First-principles data

DFT (r2SCAN) predicts that MnNb<sub>4</sub> (space group I4/m, no. 87) (+2% biaxial strain parallel to (001)) has an out-of-plane strain normal to (001) of -1.945 %. SevenNet-0 (machine-learned potential) gives Pb<sub>3</sub>Se<sub>4</sub> (space group Pbam, no. 55) an enthalpy of formation of -0.4 eV/atom.